{"compound": "InGa5AlAs7", "space_group": "R3m", "method": "PET-OMat-S (machine-learned potential)", "remark": "without LO-TO splitting", "maximum zone-center phonon frequency (no LO-TO splitting) [1/cm]": 354}
{"compound": "CaMgBiCl", "space_group": "R-3m", "method": "PBEsol+D3(BJ)", "remark": "without LO-TO splitting", "maximum zone-center phonon frequency (no LO-TO splitting) [1/cm]": 261}
{"compound": "hexagonal CHfSW", "space_group": "No. 187", "method": "DFT (PBEsol)", "remark": "without LO-TO splitting", "maximum zone-center phonon frequency (no LO-TO splitting) [1/cm]": 674}
{"compound": "MAX-phase CGaMo2", "system": "-1% (0001) biaxial strain", "method": "DFT (PBEsol)", "remark": "without LO-TO splitting", "maximum zone-center phonon frequency (no LO-TO splitting) [1/cm]": 654}
{"compound": "trigonal N5Nb2Ta2Ti", "space_group": "No. 156", "method": "PET-OMAD-S (machine-learned potential)", "remark": "without LO-TO splitting", "maximum zone-center phonon frequency (no LO-TO splitting) [1/cm]": 615}
{"compound": "hexagonal HfTe2", "space_group": "No. 186", "method": "rVV10", "remark": "without LO-TO splitting", "maximum zone-center phonon frequency (no LO-TO splitting) [1/cm]": 175}
{"compound": "trigonal MoS3TeZr", "space_group": "No. 156", "method": "rVV10", "remark": "without LO-TO splitting", "maximum zone-center phonon frequency (no LO-TO splitting) [1/cm]": 408}
{"compound": "CsBrF2", "space_group": "R-3m", "method": "DFT (PBEsol)", "remark": "without LO-TO splitting", "maximum zone-center phonon frequency (no LO-TO splitting) [1/cm]": 449}
{"compound": "tetragonal Ba3Ga2O6", "space_group": "No. 139", "system": "in the unit cell of Sr3Ga2O6", "method": "DFT (PBEsol)", "remark": "without LO-TO splitting", "maximum zone-center phonon frequency (no LO-TO splitting) [1/cm]": 671}
{"compound": "Cu2O3", "space_group": "Fdd2", "method": "PET-OMAD-S (machine-learned potential)", "remark": "without LO-TO splitting", "maximum zone-center phonon frequency (no LO-TO splitting) [1/cm]": 617}
{"compound": "monoclinic C2F4", "space_group": "No. 14", "system": "2 GPa", "method": "r2SCAN+D3(BJ)", "remark": "without LO-TO splitting", "maximum zone-center phonon frequency (no LO-TO splitting) [1/cm]": 1923}
{"compound": "monoclinic C3Mg2", "space_group": "No. 12", "system": "-1.5% (100) biaxial strain", "method": "DFT (r2SCAN)", "remark": "without LO-TO splitting", "maximum zone-center phonon frequency (no LO-TO splitting) [1/cm]": 1735}